Computed values

- Cd2HgZnTe4 in R3m: DFT-HSE06 calculated band gap 1.03 eV
- Ga$_{3}$AlN$_{2}$P$_{2}$ in P3m1, in the AlGa$_{3}$N$_{2}$As$_{2}$ lattice: PBEsol+SOC calculated band gap 0.00 eV